compound	space group	method	result
Ba3Sn2O7	I4/mmm	SevenNet-0 (machine-learned potential)	VRH shear modulus G 56.71 GPa; Young's modulus (Voigt–Reuss–Hill average) 144.4 GPa; c11 192.0 GPa; c12 57.54 GPa; c13 66.96 GPa; c33 188.0 GPa
K2SnWO6	P4/mmm	PET-OMat-S (machine-learned potential)	VRH shear modulus G 92.01 GPa; Young's modulus (Voigt–Reuss–Hill average) 225.2 GPa; c11 338.7 GPa; c12 71.35 GPa; c13 58.71 GPa; c33 203.8 GPa
MgCd3Zn2O6	P3m1	SevenNet-0 (machine-learned potential)	VRH shear modulus G 25.01 GPa; Young's modulus (Voigt–Reuss–Hill average) 69.42 GPa; c11 134.8 GPa; c12 82.68 GPa; c13 82.65 GPa; c33 166.7 GPa
Pb3SeTe2	P-3m1	CHGNet 0.3.0 (machine-learned potential)	VRH shear modulus G 3.06 GPa; Young's modulus (Voigt–Reuss–Hill average) 8.88 GPa; c11 35.39 GPa; c12 29.52 GPa; c13 28.61 GPa; c33 34.97 GPa
Ge7C	Pmn21	r²SCAN	VRH shear modulus G 58.40 GPa; Young's modulus (Voigt–Reuss–Hill average) 141.6 GPa; ν_VRH 0.212; empirically estimated Vickers hardness 8.818 GPa; polycrystalline longitudinal sound velocity 5.421 km s⁻¹; transverse elastic wave velocity in the polycrystal 3.277 km s⁻¹
CoPdGeSi	P4mm	PET-OMat-S (machine-learned potential)	VRH shear modulus G 50.20 GPa; Young's modulus (Voigt–Reuss–Hill average) 136.0 GPa; ν_VRH 0.355; polycrystalline longitudinal sound velocity 5.261 km s⁻¹; transverse elastic wave velocity in the polycrystal 2.495 km s⁻¹; θ_D from the mean sound velocity 349.3 K
Ga3Al3P5As	P3m1	PET-OMat-S+D3(BJ) (machine-learned potential)	VRH shear modulus G 44.99 GPa; Young's modulus (Voigt–Reuss–Hill average) 114.1 GPa; c11 147.0 GPa; c12 57.77 GPa; c13 37.99 GPa; c33 175.2 GPa
SnGeS2	R3m	PET-OMAD-S (machine-learned potential)	VRH shear modulus G 20.73 GPa; Young's modulus (Voigt–Reuss–Hill average) 54.59 GPa; c11 97.60 GPa; c12 30.09 GPa; c13 34.50 GPa; c33 62.31 GPa